First-principles data

r2SCAN with HSE06 band edges gives a film of Ti3Cd on a-ZrO2 (remark: a learned potential made the glass; doubtful) a hole barrier height of 4.21 eV.

r2SCAN+rVV10 with HSE06 band edges gives cubic GaAs(111)B/trigonal La2O3(0001) a valence band lineup (GaAs measured from La2O3) of 2.57 eV and a conduction band lineup (GaAs measured from La2O3) of -1.39 eV.